| formula | symmetry | theory | remark | ΔH_mix relative to Ge3N4 (Fd-3m) and Si3N4 (Fd-3m) [meV per atom] |
|---|---|---|---|---|
| orthorhombic GeN4Si2 | #74 | PBEsol | doubtful | 56.88 |
| rhombohedral ordered Si2.5Ge0.5N4 | #166 | revPBE | doubtful: it includes the strain energy of another functional's geometry | 39.51 |